Calculated properties

[B2GP-PLYP-D3(BJ)//ωB97X-D3(BJ)] gaseous Fe(acac)2⁻, quartet, anion of: bis(acetylacetonato)iron: spin-state splitting E_sextet − E_quartet (no ZPE) = 0.11 eV
[r2SCAN-D4//ωB97X-D3(BJ)] gaseous FeCpCl⁺, quartet, cation of: chloro(cyclopentadienyl)iron (remark: a ground state's spin is unsure): spin-state splitting E_sextet − E_quartet (no ZPE) = 0.02 eV, Eel(doublet) − Eel(quartet) = 0.21 eV
[PBE0-D3(BJ)//ωB97X-D3(BJ)] gaseous MnMe(CO)⁻, quartet, anion of: carbonyl(methyl)manganese: spin-state splitting E_sextet − E_quartet (no ZPE) = 0.19 eV
[B2GP-PLYP-D3(BJ)//ωB97X-D3(BJ)] gaseous FeOF2⁺, quartet, cation of: difluorooxoiron (remark: a ground state's spin is unsure): spin-state splitting E_sextet − E_quartet (no ZPE) = -0.66 eV
[r2SCAN-D4//ωB97X-D3(BJ)] gaseous Mo(NMe2)2⁻, quartet, anion of: bis(dimethylamido)molybdenum: spin-state splitting E_sextet − E_quartet (no ZPE) = 0.16 eV
[B2GP-PLYP-D3(BJ)//ωB97X-D3(BJ)] gaseous NbF⁻, quartet, anion of: niobium monofluoride (remark: a ground state's spin is unsure): spin-state splitting E_sextet − E_quartet (no ZPE) = 0.29 eV
[B2GP-PLYP-D3(BJ)//ωB97X-D3(BJ)] gaseous RuCl2Br2⁻, quartet, anion of: dibromodichlororuthenium: spin-state splitting E_sextet − E_quartet (no ZPE) = 0.10 eV, Eel(doublet) − Eel(quartet) = 0.33 eV
[PBE0-D3(BJ)//ωB97X-D3(BJ)] gaseous CoOCl2, name: dichlorooxocobalt: spin-state splitting E_sextet − E_quartet (no ZPE) = 0.29 eV
[r2SCAN-D4//ωB97X-D3(BJ)] gaseous CoOF2, name: difluorooxocobalt: spin-state splitting E_sextet − E_quartet (no ZPE) = 0.64 eV